In experiments on unstrained GaAs (F-43m), the band gap is 1.42 eV (300 K, bulk). According to GGA-PBE, gallium(III) arsenide (-2.4% biaxial strain in (001), no Poisson relaxation) has a calculated band gap of 0.46 eV.

According to PBEsol+SOC, a two-dimensional crystal of stannous oxide (both in-plane lattice constants changed by +2%) has a calculated band gap of 2.67 eV.

According to GGA-PBEsol, In₂GaAlN₄ [P3m1, no. 156] has a calculated band gap of 0.61 eV.

At the LAK level, Ta2VCN2 [Amm2] shows a calculated band gap of 0.00 eV.

According to GGA-PBE, HfZrTi₂O₈ [C222, no. 21] (+2% biaxial strain in (100), no Poisson relaxation) has a calculated band gap of 2.17 eV.

In the lab, SiO2 (P3121) shows a band gap of 8.9 eV (hexagonal, direct). At the r2SCAN+D3(BJ) level, alpha-quartz silicon dioxide shows a calculated band gap of 6.40 eV.

According to GGA-PBE, K2TaSbO6 [Fm-3m] has a calculated band gap of 2.24 eV.

According to r2SCAN meta-GGA, BeAl [Pm3̄m, no. 221] has a calculated band gap of 0.00 eV.

At the GGA-PBEsol level, KSbO₂S [P4mm, no. 99] (shear strain of +6.75% between the [001] and [110] directions) shows a calculated band gap of 0.00 eV.

At the GGA-PBE level, Nb₂WMo [P2/m, no. 10] ((100) biaxial strain, ε = -1.2%) shows a calculated band gap of 0.00 eV.

According to GGA-PBE, LuTiO3Cl [C2/m] (+0.8% biaxial strain in the (010) plane) has a calculated band gap of 3.11 eV.

In the lab, SnS2 (P-3m1) shows a band gap of 2.28 eV (single crystal, p-type, halogen-free vapor transport, 5% excess sulfur). At the DFT-LDA level, 1T-tin(IV) sulfide (shear strain of +3% between the [112̄0] and [11̄00] directions) shows a calculated band gap of 0.91 eV.